Compound, Case, Functional, Remark, Result
amorphous SiO2 with 4.1 OH per nm², "band of the antisymmetric Si-O stretch of O bonded to two Si (one mode per cell) at the reacting site after the step O-H* + SiH2I2 → O-SiH2I* + HI, 1.5 nm² cell", rev-vdW-DF2, "not checked against measurements; one small patch, and a learned potential made the glass; the product may have lower forms", absolute IR intensity A per cell (E-field perpendicular to the surface) 130 km/mol
"bare Si(100), with buckled dimers (p(2×2))", "band of the symmetric C-H stretch of CH3 bonded to N (the lower in wavenumber of 2 such; 3 modes per cell) at the reacting site after the step Hf(NEtMe)4 → Hf(NEtMe)3* + NEtMe*, 1.2 nm² cell", rev-vdW-DF2, not checked against measurements; the product may have lower forms, absolute IR intensity A per cell (E-field perpendicular to the surface) 41 km/mol
(0001) surface of β-Si3N4 bearing 6.0 NH2 and 6.0 NH per square nanometer, "band of the wag of NH2 bonded to Hf and Si (the lower in wavenumber of 2 such; one mode per cell) at the reacting site after the step N-HfCl3* + NH3 → N-HfCl2(NH2)* + HCl (earlier: HfCl4 binds at N-H and loses Cl as HCl), 1.5 nm² per periodic cell", DFT (PBEsol), "not checked against measurements; the product may have lower forms; rough, from few k-points", "absolute IR intensity A per cell (E ∥ surface, both directions summed) 260 km/mol"
amorphous Al2O3 surface with 7.2 OH groups per nm², "band of the symmetric Al-O stretch of OH bonded to two Al (mixed with the skeletal bend at Al bonded to five O; one mode per cell), 1.1 nm² per periodic cell", DFT (PBEsol), "not checked against measurements; one small patch, and a learned potential made the glass; less sure, as it couples to atoms that were held; rough, from few k-points", "absolute IR intensity A per cell (E ∥ surface, both directions summed) 39 km/mol"
hydroxylated (-111) surface of monoclinic HfO2 with 2.3 terminal OH/nm² and 2.3 bridging OH/nm², "band of the bend of OH bonded to two Hf (the highest in wavenumber of 5 such; one mode per cell) at the reacting site after the step O-H* + HfI4 → O-HfI3* + HI, 1.3 nm² per periodic cell", r2SCAN+rVV10, not checked against measurements; the product may have lower forms, absolute IR intensity A per cell (E-field perpendicular to the surface) 0.4 km/mol
"AlN(10-10), with one NH2 on each top Al and one H on each top N", "band of the symmetric N-H stretch of hydrogen-bonded NH2 bonded to Al (one mode per cell) at the reacting site after the step N-H* + Hf(NMe2)4 → N-Hf(NMe2)3* + HNMe2, 0.9 nm² cell", r2SCAN+rVV10, not checked against measurements; noisy force constants; the product may have lower forms, absolute IR intensity A per cell (E-field perpendicular to the surface) 2.2 km/mol